First-principles data

hexagonal Pt₅Al (space group P6̄2m, #189) was studied in r2SCAN+D3(BJ), where its formation energy per atom equals -0.4 eV/atom. tetragonal RuPtGa₂ (space group P4/mmm, #123) was studied in LAK, where its formation energy per atom equals -0.5 eV/atom. Within PET-OMAD-S (machine-learned potential), monoclinic AlIn₂Ga₂As₅ (space group Cm, #8) is found to have a formation energy per atom of -0.3 eV/atom. Ti4TaPd3 (space group P4/mmm) was studied in GGA-PBEsol, where its formation energy per atom equals -0.4 eV/atom. orthorhombic Zn₃Te₂Se (space group Immm, #71) was studied in vdW-DF2, where its formation energy per atom equals -0.3 eV/atom. Within r²SCAN, triclinic Hg₂InAlI₄ (space group P1, #1) is found to have a formation energy per atom of -0.6 eV/atom. monoclinic SnPdTe₃S (space group Cm, #8) was studied in LDA (remark: doubtful: it includes the strain energy of another functional's geometry), where its formation energy per atom equals -0.1 eV/atom. tetragonal HfRuN (space group P4/nmm, #129) was studied in WC, where its formation energy per atom equals -1.3 eV/atom.